Calculated properties

r²SCAN on HSE06 geometries predicts that the (Ge_Si–C_i) defect complex in c-Si (charge -1, spin 1/2, about Cs symmetry, nucleus: Si with 1 C at 1.80 Å, 2 Si at 2.32 Å and 1 Ge at 2.47 Å, 3.02 Å from the atom with the most spin) has a N↑ − N↓ in the atom's Voronoi cell of 0.016 electrons.
DD-PBE0 on HSE06 geometries predicts that N on O's site in monoclinic HfO2 (P21/c) (charge +2, spin 1/2, on the O site with 3 Hf at a mean 2.08 Å, about C1 symmetry, nucleus: Hf with 7 O at 2.03 to 2.26 Å, 3.09 Å from the atom with the most spin) has a N↑ − N↓ in the atom's Voronoi cell of 0.010 electrons.
PBEsol on HSE06 geometries gives the (V_C–V_Si) defect complex in beta-SiC (3C polytype, charge 0, spin 1, about C3v symmetry, nucleus: Si with 4 C at 1.83 to 1.91 Å, 1.83 Å from the atom with the most spin, mean of 6 alike) a N↑ − N↓ in the atom's Voronoi cell of 0.015 electrons.
HSE06 gives the O_i defect in quartz (SiO2) (P3_221) (charge +1, spin 1/2, about C1 symmetry, nucleus: Si with 4 O at 1.57 to 1.78 Å, 1.78 Å from the atom with the most spin) a N↑ − N↓ in the atom's Voronoi cell of -0.002 electrons, a s contribution to the site's PAW-sphere spin magnetisation of -0.001 electrons and a Np↑ − Np↓ in the atom's PAW sphere of -0.003 electrons.
DD-PBE0 on HSE06 geometries gives the C_O defect in sapphire (Al2O3) (charge +3, spin 1/2, about C1 symmetry, nucleus: Al with 5 O at 1.76 to 2.07 Å and 1 C at 2.16 Å, 2.16 Å from the atom with the most spin) a N↑ − N↓ in the atom's Voronoi cell of 0.038 electrons.
r²SCAN on HSE06 geometries predicts that the (N_O–Zn_i) defect complex in zincite (ZnO) (charge +2, spin 1/2, about C1 symmetry, nucleus: Zn with 4 O at 1.92 to 2.26 Å, 1 N at 2.11 Å and 5 Zn at 2.48 to 2.65 Å, part of the defect, 2.11 Å from the atom with the most spin) has a N↑ − N↓ in the atom's Voronoi cell of 0.002 electrons.
HSE06 gives the Y_Si defect in β-Si3N4 (charge -2, spin 1/2, about Cs symmetry, nucleus: Si with 4 N at 1.65 to 1.81 Å, 2.9 Å from the atom with the most spin, mean of 2 alike) (remark: this charge is never the stable one) a N↑ − N↓ in the atom's Voronoi cell of 0.161 electrons, a s contribution to the site's PAW-sphere spin magnetisation of 0.002 electrons, a Np↑ − Np↓ in the atom's PAW sphere of 0.029 electrons and a d-projected spin magnetization within the atom's PAW sphere of 0.025 electrons.
PBEsol on HSE06 geometries predicts that a vacancy of Si in zinc-blende SiGe (F-43m) (an ordered alloy, charge -2, spin 1, about C3v symmetry, nucleus: Si with 4 Ge at 2.40 Å, 6.2 Å from the atom with the most spin, mean of 3 alike) (remark: the ground state is unsure) has a N↑ − N↓ in the atom's Voronoi cell of 0.012 electrons.